Simulation summary

According to r2SCAN+SOC, TiNb2CN2 (No. 139) has a mean density of states in a window of roughly ±0.2 eV centred on EF of 0.333 states/eV per atom. According to LDA, TiRh5(100) surface (No. 65) (3.8-Å-thick slab) has a mean density of states in a window of roughly ±0.2 eV centred on EF of 1.831 states/eV per atom.